DFT results

| Crystal | System | Method | Remark | Reaction enthalpy at 298 K [eV] |
|---|---|---|---|---|
| reaction Ru(CH3)Cp(CO)2(g) + CH3OH(g) → Ru(s) + CpH(g) + HCHO(g) + 2 CO(g) + CH4(g) | - | ωB97M(2) with measured sublimation enthalpies | the same calculation in ωB97M-V missed its lab check | 1.74 |
| reaction 3 Mo(CO)6(g) + SiCl4(g) + 2 H2(g) → Mo3Si(s) + 18 CO(g) + 4 HCl(g) | - | ωB97M(2) with measured sublimation enthalpies and rev-vdW-DF2's formation energy of the solid | the same calculation in ωB97M-V missed its lab check | 10.84 |
| the reaction 2 Ni(CH2CHCH2)Cp(g) + 1/2 Si2Cl6(g) + 7/2 H2(g) → Ni2Si(s) + 2 CpH(g) + 2 CH3CHCH2(g) + 3 HCl(g) | - | ωB97M-V with measured sublimation enthalpies and rev-vdW-DF2's formation energy of the solid | this method missed its lab check | -2.60 |
| reaction Ir(CH2CHCH2)3(g) → Ir(s) + 2 CH2CCH2(g) + 3/2 C2H2(g) + 2 H2(g) | - | ωB97M-V with measured sublimation enthalpies | this method missed its lab check | 4.98 |
| reaction 2 MoOCl3(g) + 2/3 B2H6(g) → Mo(s) + MoO2Cl2(g) + 4/3 BCl3(g) + 2 H2(g) | - | ωB97M(2) with measured sublimation enthalpies | the same calculation in ωB97M-V missed its lab check | -2.28 |
| reaction MoH2Cp2(g) + Si2Cl6(g) + 3 H2(g) → MoSi2(s) + 2 CpH(g) + 6 HCl(g) | - | CCSD(T) with measured sublimation enthalpies and rev-vdW-DF2's formation energy of the solid | - | 2.56 |
| reaction Ni(acac)2(g) + 2/3 Si3H8(g) → NiSi2(s) + 2 CH3C(O)CHCCH2(g) + 5/3 H2(g) + 2 H2O(g) | acac: acetylacetonate | ωB97M(2) with measured sublimation enthalpies and rev-vdW-DF2's formation energy of the solid | the same calculation in ωB97M-V missed its lab check | 2.03 |
| the reaction Ni(iPr-dad)2(g) + Al(CH3CH(CH2)CH3)3(g) → NiAl(s) + 8 CH3CCH(g) + 4 HCN(g) + 23/2 H2(g) | iPr-dad: 1,4-diisopropyl-1,4-diazabutadiene | ωB97M(2) with measured sublimation enthalpies and rev-vdW-DF2's formation energy of the solid | the same calculation in ωB97M-V missed its lab check | 22.77 |